Simulation summary

layered hexagonal GaN with its layers held flat and As on 2.08% of the anion sites, Ga48N47As supercell, cell shape and volume relaxed to zero stress by DFT (PBEsol) (remark: not checked against measurements) → unit-cell edge length a 3.319 Å, unit-cell edge c 4.800 Å